crystal; symmetry; method; MAE per unit volume [MJ/m³]; anisotropy energy E_ani [meV per magnetic atom]
tetragonal MgMnGa2; P4/mmm, #123; r2SCAN + SOC; -0.35; -0.14
tetragonal Y2MgCo; P4/mmm, #123; r2SCAN + SOC; -0.046; -0.028
rhombohedral V3Mo3Al2; R32, #155; r2SCAN + SOC; -0.025; -0.0060
orthorhombic MnNi2Rh3; Cmmm, #65; r2SCAN + SOC; 0.33; 0.052